Computed values

Within DFT-r2SCAN, Ti3TaMn (C2/m) is found to have a colour CIELAB (L*) of 81, a colour CIELAB (a*) of 0.00, a colour CIELAB (b*) of 1 and a colour CIELAB (C*) of 1.

Within r²SCAN+rVV10, BaSnP (P4/nmm) is found to have a colour CIELAB (L*) of 66, a colour CIELAB (a*) of 6, a colour CIELAB (b*) of 13 and a colour CIELAB (C*) of 14.

PtAu2 (P-3m1) was studied in DFT-r2SCAN, where its colour CIELAB (L*) equals 84, its colour CIELAB (a*) equals 1, its colour CIELAB (b*) equals 6 and its colour CIELAB (C*) equals 6.

Within DFT-r2SCAN, RhPt2B (Cm) is found to have a colour CIELAB (L*) of 82, a colour CIELAB (a*) of 1, a colour CIELAB (b*) of 5 and a colour CIELAB (C*) of 5.

CeCoSb2 (P4/nmm) was studied in DFT-r2SCAN, where its colour CIELAB (L*) equals 75, its colour CIELAB (a*) equals 3, its colour CIELAB (b*) equals 6 and its colour CIELAB (C*) equals 7.

Within DFT-r2SCAN, MgCu4In (F-43m) is found to have a colour CIELAB (L*) of 85, a colour CIELAB (a*) of -1, a colour CIELAB (b*) of -1 and a colour CIELAB (C*) of 2.

Ti2WSn (P4/mmm) was studied in DFT-r2SCAN, where its colour CIELAB (L*) equals 78, its colour CIELAB (a*) equals 1, its colour CIELAB (b*) equals 3 and its colour CIELAB (C*) equals 4.

Within DFT-r2SCAN, Ir2FeGa (Fm-3m) is found to have a colour CIELAB (L*) of 78, a colour CIELAB (a*) of -2, a colour CIELAB (b*) of -1 and a colour CIELAB (C*) of 2.